{"formula": "monoclinic lanthanum orthotantalate", "sg": "P2_1/c, No. 14", "xc": "HSE06", "theoretical least direct gap [eV]": 5.24, "theoretical band gap with spin-orbit coupling [eV]": 5.08, "density [g/cm³]": 7.79, "energy above competing phases [meV/atom]": -54}
{"formula": "orthorhombic Lu2OF4", "sg": "Pmc2_1, No. 26", "xc": "HSE06", "theoretical least direct gap [eV]": 7.36}
{"formula": "monoclinic InSiO2(AsO4)", "sg": "C2, No. 5", "xc": "HSE06", "theoretical least direct gap [eV]": 4.93, "theoretical band gap with spin-orbit coupling [eV]": 4.83, "density [g/cm³]": 4.38, "energy above competing phases [meV/atom]": 55}
{"formula": "monoclinic Sc5AlN6", "sg": "C2/m, No. 12", "xc": "HSE06", "theoretical least direct gap [eV]": 2.46}
{"formula": "rhombohedral Y3ScO6", "sg": "R-3, No. 148", "xc": "HSE06", "theoretical least direct gap [eV]": 6.23, "density [g/cm³]": 4.83, "energy above competing phases [meV/atom]": -5}
{"formula": "cubic Ba2GaSbO6", "sg": "Fm-3m, No. 225", "xc": "HSE06", "theoretical least direct gap [eV]": 2.10}
{"formula": "BaTiN2", "sg": "P4/nmm", "xc": "HSE06", "theoretical least direct gap [eV]": 1.97, "theoretical band gap with spin-orbit coupling [eV]": 1.71}
{"formula": "orthorhombic ordered ZnI1.5Br0.5", "sg": "Cmc2_1, No. 36", "xc": "HSE06", "theoretical least direct gap [eV]": 3.48, "theoretical band gap with spin-orbit coupling [eV]": 3.32, "density [g/cm³]": 4.05, "energy above competing phases [meV/atom]": 19}
{"formula": "rhombohedral LaBN2", "sg": "R-3c, No. 167", "xc": "HSE06", "theoretical least direct gap [eV]": 3.09, "theoretical band gap with spin-orbit coupling [eV]": 3.06}
{"formula": "chalcopyrite copper gallium ditelluride", "sg": "I-42d, No. 122", "xc": "HSE06+D3", "theoretical least direct gap [eV]": 1.57, "theoretical band gap with spin-orbit coupling [eV]": 1.33, "density [g/cm³]": 6.15, "energy above competing phases [meV/atom]": -46, "observed": "band gap 1.24 eV (chalcopyrite, direct), band gap 1.23 eV (chalcopyrite), density 5.99 g/cm³ (chalcopyrite)"}
{"formula": "InN", "sg": "F-43m", "xc": "HSE06", "theoretical least direct gap [eV]": 0.47, "theoretical band gap with spin-orbit coupling [eV]": 0.47, "observed": "band gap 0.61 eV (zincblende, direct)"}
{"formula": "monoclinic Al3CrO6", "sg": "P2_1/m, No. 11", "xc": "r²SCAN+U", "theoretical least direct gap [eV]": 3.72}
{"formula": "rhombohedral Y3Bi13O24", "sg": "R3, No. 146", "xc": "HSE06", "theoretical least direct gap [eV]": 3.56}
{"formula": "trigonal Ca2CdS3", "sg": "P-3m1, No. 164", "xc": "r²SCAN+rVV10", "theoretical least direct gap [eV]": 3.45}
{"formula": "monoclinic Mn2Cr(BO3)3", "sg": "C2/c, No. 15", "xc": "HSE06", "theoretical least direct gap [eV]": 2.28, "density [g/cm³]": 4.21, "energy above competing phases [meV/atom]": 17}
{"formula": "Be3As2", "sg": "I-42d", "xc": "HSE06", "theoretical least direct gap [eV]": 1.10, "theoretical band gap with spin-orbit coupling [eV]": 1.01, "density [g/cm³]": 4.01, "energy above competing phases [meV/atom]": 25}